## LaCo2Ge2 [I4/mmm]
r2SCAN meta-GGA results
formation energy: -0.5 eV/atom

## tetragonal AgLa2Pd3Sb4 [P-4m2]
r2SCAN meta-GGA results
formation energy: -0.9 eV/atom

## Sr2PdH4 [Pnma]
r2SCAN meta-GGA results
formation energy: -0.6 eV/atom

## monoclinic Rb3S6SmTb2 [C2/m]
r²SCAN+rVV10 results
formation energy: -2.2 eV/atom

## cubic Co2FeTi [Fm-3m]
r2SCAN meta-GGA results
formation energy: -0.3 eV/atom

## trigonal Br6CsMoNa [P312]
r²SCAN+U+rVV10 results
formation energy: -1.2 eV/atom

## triclinic C3H6Cl9N7OP6 [P-1]
r²SCAN+rVV10 results
formation energy: -0.6 eV/atom

## FeIr3 [Pmmn]
r2SCAN meta-GGA results
formation energy: -0.1 eV/atom

## tetragonal CaIr2NbTa [I-4m2]
r2SCAN meta-GGA results
formation energy: -0.6 eV/atom

## monoclinic AsBaZn [C2/m]
r²SCAN+rVV10 results
formation energy: -0.9 eV/atom

## monoclinic F11Mn6O [C2]
r²SCAN+U results
formation energy: -2.8 eV/atom

## Ag9O2F14 [P1]
r²SCAN+rVV10 results
formation energy: -1.1 eV/atom

## orthorhombic CaGa2Zn10 [Fmmm]
r2SCAN meta-GGA results
formation energy: -0.1 eV/atom

## monoclinic Au7Si4Y3 [C2/m]
r2SCAN meta-GGA results
formation energy: -0.6 eV/atom

## trigonal Bi2Cl6F3Tl3 [P321]
r²SCAN+rVV10 results
formation energy: -1.6 eV/atom

## tetragonal AtBi2EuO4 [P4/mmm]
r2SCAN meta-GGA results
formation energy: -1.8 eV/atom

## trigonal K3O6PrSb2 [P-3m1]
r2SCAN meta-GGA results
formation energy: -2.1 eV/atom

## hexagonal CaPd5 [P6/mmm]
r2SCAN meta-GGA results
formation energy: -0.4 eV/atom

## monoclinic Ag2AuCu2Pd2 [C2/m]
r2SCAN meta-GGA results
formation energy: 0.0 eV/atom

## rhombohedral Cd2EuI6 [R-3m]
r²SCAN+rVV10 results
formation energy: -1.1 eV/atom

## tetragonal Ti3Zn [I4/mmm]
r2SCAN meta-GGA results
formation energy: -0.1 eV/atom

## FrKPo4 [P4/mmm]
r²SCAN+rVV10 results
formation energy: -0.6 eV/atom

## SrFeAl3 [Pm-3m]
r2SCAN meta-GGA results
formation energy: -0.2 eV/atom

## monoclinic K2Li2O4Zr [C2/m]
r2SCAN meta-GGA results
formation energy: -2.5 eV/atom

## orthorhombic NiPdY [Imma]
r2SCAN meta-GGA results
formation energy: -0.6 eV/atom

## triclinic C20H18F8I2N4O2 [P-1]
r²SCAN+rVV10 results
formation energy: -0.4 eV/atom

## PuRuB4 [Cmmm]
r2SCAN meta-GGA results
formation energy: -0.6 eV/atom

## orthorhombic AuCuSe4Sn2 [Fmm2]
r²SCAN+rVV10 results
formation energy: -0.2 eV/atom

## orthorhombic Ag3Cl8U [C222]
r²SCAN+U results
formation energy: -1.2 eV/atom

## rhombohedral FeNi2O6Ta [R3]
r²SCAN+U results
formation energy: -2.0 eV/atom

## tetragonal CaPt2Zn4 [P42/mnm]
r2SCAN meta-GGA results
formation energy: -0.7 eV/atom

## monoclinic NiO8P2Sr [C2/m]
r²SCAN+U results
formation energy: -2.3 eV/atom